BiAs, (100) surface slab, thickness t ≈ 11 Å / PBEsol / unit-cell parameter a: 4.170 angstrom / b-axis length: 7.270 angstrom / average nearest-neighbour interatomic distance: 2.705 angstrom / thickness between the outermost atoms: 8.935 angstrom
ordered Hf2In0.5Al0.5C (No. 187) / PBE / unit-cell parameter a: 3.298 angstrom / unit-cell parameter c: 14.64 angstrom
Ag3In2Sn (P4/mmm), Pb substituting for In, 1 in 8 / r2SCAN / unit-cell parameter a: 3.121 angstrom / unit-cell parameter c: 13.06 angstrom / avg. dopant–NN distance (12 neighbors): 3.146 angstrom / per-atom volume change ΔV/V0: 1.576 %
ordered GaTe0.25Se0.5S0.25 (No. 156), I_Te, sublattice concentration 1/4 / PBE+D3(BJ) / unit-cell parameter a: 3.830 angstrom / unit-cell parameter c: 15.88 angstrom / avg. dopant–NN distance (3 neighbors): 2.775 angstrom / per-atom volume change ΔV/V0: 0.434 %
MnPS3 (No. 12), Mg_Mn, sublattice concentration 1/6 / rev-vdW-DF2 / unit-cell parameter a: 6.008 angstrom / b-axis length: 10.42 angstrom / unit-cell parameter c: 6.707 angstrom / avg. dopant–NN distance (6 neighbors): 2.606 angstrom / per-atom volume change ΔV/V0: 0.721 %
marcasite-type CuSe2, S_Se, 25% S substitution / PBE / unit-cell parameter a: 4.981 angstrom / b-axis length: 6.154 angstrom / unit-cell parameter c: 3.762 angstrom / avg. dopant–NN distance (4 neighbors): 2.416 angstrom / per-atom volume change ΔV/V0: -4.048 %
YPdAl (P31m), Zn substituting for Pd (9-fold site), 1 in 9 / PBEsol / unit-cell parameter a: 7.012 angstrom / unit-cell parameter c: 4.093 angstrom / avg. dopant–NN distance (9 neighbors): 2.892 angstrom / per-atom volume change ΔV/V0: 0.148 %
Ti2Ga (No. 194) / PBE / unit-cell parameter a: 4.527 angstrom / unit-cell parameter c: 5.468 angstrom; vs experiment: a = 4.514 Å (B8_2 (Ni2In type))
Zr3N4 (Fd-3m), Al substituting for Zr (4-fold site), 4.17% Al / PBE / unit-cell parameter a: 9.132 angstrom / avg. dopant–NN distance (4 neighbors): 2.013 angstrom / per-atom volume change ΔV/V0: -0.917 %
MgSnCS (No. 160) / PBEsol / unit-cell parameter a: 3.784 angstrom / unit-cell parameter c: 19.48 angstrom / density: 3.859 g cm⁻³ / average nearest-neighbour interatomic distance: 2.212 angstrom / minimum nearest-neighbour distance: 2.007 angstrom
TiSnS4, P_S (next to 1 Sn and 2 Ti) in a sheet, in-plane biaxial strain ε = -3%, substitution fraction 1/24 / PBE / unit-cell parameter a: 3.446 angstrom / b-axis length: 6.117 angstrom / thickness between the outermost atoms: 3.426 angstrom / avg. dopant–NN distance (3 neighbors): 2.393 angstrom / areal strain based on area per atom: 0.000 %
ordered W0.8Mo0.2N (No. 38), Zr_W (site 3 of 4), 12.5% Zr substitution / r2SCAN / unit-cell parameter a: 2.877 angstrom / b-axis length: 2.879 angstrom / unit-cell parameter c: 24.96 angstrom / avg. dopant–NN distance (6 neighbors): 2.232 angstrom / per-atom volume change ΔV/V0: 1.677 %